Computed values

oxygen interstitial (O_i) in a-InGaZnO4 quenched at a rate of 270 K/ps, at a site where it rests at charge 0 as a peroxide ion, with O bonded to Zn at 2.02 Å, Ga at 2.06 Å, and O bonded to Ga at 1.98 Å, Zn at 2.03 Å; DD-PBE0 (remark: a learned potential made the glass; not checked against measurements, and a related check on crystals missed; a single hole may be bound too weakly; one site in one model; includes a lasting rearrangement of the glass); E_CBM - E(0/-) 1.53 eV; E_CBM - E(-/2-) 1.76 eV; E(0/-) - E_VBM 2.09 eV; E(-/2-) - E_VBM 1.85 eV